formula  symmetry  system  theory  work function φ [eV]
MgLaCu  P-62m  (10-10) surface, 13.2 Å film  EV93  2.49
Ni$_2$MnS$_6$  C2/m, monoclinic  nanosheet, 1-layer slab  LDA  5.87
Hf$_2$YN$_3$  -  (11-20)-oriented slab, slab thickness of about 10 Å, surface indexed in the ordered cell  PBEsol  2.99
ScVB4  -  (11-20) film, about 8 Å thick, with Lu for the outermost Sc  HSE06  4.23
NbAlC$_2$ (11-20)  R-3m, rhombohedral  film thickness 6.2 Å  PBEsol  4.35
CuPtMg$_4$ (1 0 0)  I422, tetragonal  film thickness 9.6 Å  PBEsol  3.38
Al$_3$CuRu$_2$ (1 0 0)  P4/nmm, tetragonal  film thickness 8.5 Å  HSE06  4.90
GaIn$_2$N$_3$ (10-10)  P-3m1, trigonal  film thickness 8.3 Å  PBEsol  5.09
SnTiSe$_4$  C2/m, monoclinic  nanosheet, 4 ML  HSE12  6.22
InCu$_2$ (0 0 1)  Cmcm, orthorhombic  film thickness 8.5 Å  r²SCAN+D4  4.47
AgBaSi  -  (11-20)-oriented slab, slab thickness of about 11 Å, surface indexed in the ordered cell  vdW-DF3-opt1  3.38
Zr$_4$HfC$_4$N (1 1 0)  I4/mmm, tetragonal  film thickness 9.3 Å  HSE06  3.51